According to DFT (PBEsol), CuGa4La2Pd3 in No. 115 (-0.8% axial strain in the [100] direction) has a volume per atom of 18.8 Å³/atom.
At the r2SCAN meta-GGA level, Cu2Fe3Ir3 in No. 65 shows a volume per atom of 12.9 Å³/atom.
According to r2SCAN meta-GGA, La3N3P2Pt2 in No. 139 has a volume per atom of 17.2 Å³/atom.
At the DFT (PBEsol) level, As6LaY5 in No. 12 (-2% biaxial strain parallel to (010)) shows a volume per atom of 23.9 Å³/atom.